[DFT-r2SCAN] InMnP (P4/nmm), on the lattice of MgMnP: frequency of the lowest Γ-point optical mode (negative values denote imaginary frequencies) = 84.59 cm-1
[DFT-PBEsol] CdSnCl6 (R-3) (remark: without LO-TO splitting): top zone-centre optical mode = 302 cm-1